DFT results

amorphous Ga-Zn mixed oxide with a molar Ga-to-Zn ratio of 1:2, Zn atom (bonded to 3 O and 1 H; to 4 O without the defect; 1.66 Å from the defect) at an O vacancy holding one H (charge +1; as H on metal; the missing O was bonded to 1 Ga and 3 Zn; nearest metals Zn at 1.8 Å, Zn at 1.9 Å, Zn at 2.8 Å, Ga at 3.0 Å and Zn at 3.2 Å) by r2SCAN (remark: such values missed their lab check; a learned potential made the glass; includes a lasting rearrangement of the glass) → C_Q(⁶⁷Zn) 25.3 MHz, quadrupolar asymmetry parameter η<sub>Q</sub> 0.68
amorphous In-Zn mixed oxide with a molar In-to-Zn ratio of 1:3, Zn atom (neighbours O at 1.94, 1.97 and 2.20 Å; H at 1.61 Å; nearest metal Zn at 2.76 Å; 1.61 Å from the defect) at interstitial H (charge -1; as H on metal; nearest metals Zn at 1.6 Å, In at 1.9 Å, Zn at 2.7 Å, Zn at 3.0 Å and Zn at 3.1 Å) by r2SCAN (remark: such values missed their lab check; a learned potential made the glass; usually not the lowest form at this charge) → C_Q(⁶⁷Zn) 27.4 MHz, quadrupolar asymmetry parameter η<sub>Q</sub> 0.32
amorphous Ga-Zn mixed oxide with a molar Ga-to-Zn ratio of 1:1, Zn atom (bonded to 4 O; 3.44 Å from the defect) at an O vacancy holding two H (charge +2; as one H on metal and a hydroxyl; the missing O was bonded to 2 Ga and 1 Zn; nearest metals Ga at 1.5 Å, Zn at 2.4 Å, Ga at 2.5 Å, Zn at 3.1 Å and Zn at 3.3 Å) by r2SCAN (remark: such values missed their lab check; a learned potential made the glass; the sign means little, as η is near 1) → C_Q(⁶⁷Zn) 25.4 MHz, quadrupolar asymmetry parameter η<sub>Q</sub> 0.90
amorphous Ga-Zn mixed oxide with a molar Ga-to-Zn ratio of 1:5, Zn atom (bonded to 4 O; to 5 O without the defect; 2.44 Å from the defect) at an O vacancy (charge +2; the missing O was bonded to 4 Zn; nearest metals Zn at 1.9 Å, Zn at 2.0 Å, Zn at 2.3 Å, Zn at 2.4 Å and Ga at 2.9 Å) by LAK on r2SCAN geometries (remark: such values missed their lab check; a learned potential made the glass) → C_Q(⁶⁷Zn) 17.9 MHz
amorphous In-Zn mixed oxide with a molar In-to-Zn ratio of 1:2, Zn atom (bonded to 4 O; 3.69 Å from the defect) at an O vacancy holding two H (charge +2; as one H on metal and a hydroxyl; the missing O was bonded to 1 In and 3 Zn; nearest metals Zn at 1.9 Å, Zn at 2.0 Å, In at 2.2 Å, Zn at 2.2 Å and Zn at 2.8 Å) by LAK on r2SCAN geometries (remark: such values missed their lab check; a learned potential made the glass) → C_Q(⁶⁷Zn) 10.6 MHz
amorphous phase of In-Ga-Zn-O with 1:1:2 cation stoichiometry, Zn atom (bonded to 4 O; 3.24 Å from the defect) at an O vacancy holding two H (charge 0; as two H on metals; the missing O was bonded to 2 In and 2 Zn; nearest metals Zn at 1.8 Å, In at 2.2 Å, In at 2.4 Å, Zn at 2.6 Å and Ga at 3.3 Å) by r2SCAN (remark: such values missed their lab check; a learned potential made the glass) → C_Q(⁶⁷Zn) -20.1 MHz, quadrupolar asymmetry parameter η<sub>Q</sub> 0.41
amorphous phase of In-Ga-Zn-O with 2:1:3 cation stoichiometry, Zn atom (bonded to 5 O at 1.95 to 2.25 Å), defect-free, quenched sample 4 by LAK on r2SCAN geometries (remark: such values missed their lab check; a learned potential made the glass) → C_Q(⁶⁷Zn) 27.8 MHz
amorphous phase of In-Ga-Zn-O with 1:3:6 cation stoichiometry, Zn atom (bonded to 4 O; 2.95 Å from the defect) at an O vacancy holding one H (charge -1; as H on metal; the missing O was bonded to 1 In, 1 Ga and 2 Zn; nearest metals Zn at 1.6 Å, Zn at 1.8 Å, Ga at 2.2 Å, In at 2.3 Å and Zn at 2.6 Å) by LAK on r2SCAN geometries (remark: such values missed their lab check; a learned potential made the glass; it may ionize in a larger cell; metals trap two of the electrons, and in HSE06 such forms are almost never as stable as charge +1) → C_Q(⁶⁷Zn) 19.2 MHz